DFT results

At the GGA-PBEsol level, a neutral Li vacancy (11-fold site) in hexagonal Li₃Sb (+2.4% biaxial strain in the (0001) plane, 24-atom supercell) (remark: doubtful) shows a net magnetic moment of the simulation cell (spin only) of 0.099 Bohr magnetons and a maximum atom-resolved spin moment of 0.007 Bohr magnetons.
According to GGA-PBEsol, Zn substituting for Al (site 1 of 2) in RbAlS2 [C2] (12.5% Zn) has a net magnetic moment of the simulation cell (spin only) of 0.952 Bohr magnetons and a maximum atom-resolved spin moment of 0.101 Bohr magnetons.
At the rSCAN level, Te replacing Cl in a sheet of ScOCl (1 out of 8) shows a net magnetic moment of the simulation cell (spin only) of 1 Bohr magnetons and a maximum atom-resolved spin moment of 0.465 Bohr magnetons.
According to LDA, Y replacing Ca in cubic rubidium calcium hydride (RbCaH₃) [Pm-3m, #221] (1 out of 8) (remark: doubtful) has a net magnetic moment of the simulation cell (spin only) of 0.058 Bohr magnetons and a maximum atom-resolved spin moment of 0.013 Bohr magnetons.
At the r2SCAN+D3(BJ)-ATM level, As substituting for S in KScS2 [R-3m] (1 in 14) shows a net magnetic moment of the simulation cell (spin only) of 1 Bohr magnetons and a maximum atom-resolved spin moment of 0.409 Bohr magnetons.
According to GGA-PBEsol, Al replacing Sn (site 2 of 2) in monoclinic tin tantalum oxide (SnTaO₃) [C2, #5] (1 out of 6) (remark: doubtful: the moment doesn't fit the electron count, so bands are partly filled on this k-mesh) has a net magnetic moment of the simulation cell (spin only) of 0.552 Bohr magnetons and a maximum atom-resolved spin moment of 0.024 Bohr magnetons.
At the r²SCAN level, Ti replacing Cr (site 1 of 3) in triclinic thallium chromium selenide (TlCr₅Se₈) [P-1, #2] (1 out of 10) shows a net magnetic moment of the simulation cell (spin only) of 28 Bohr magnetons and a maximum atom-resolved spin moment of 3.105 Bohr magnetons.
According to GGA-PBEsol, Re replacing W in rhombohedral Nb₂WCo₈Al intermetallic [R3m, #160] (1 out of 4) (remark: doubtful) has a net magnetic moment of the simulation cell (spin only) of 6.496 Bohr magnetons.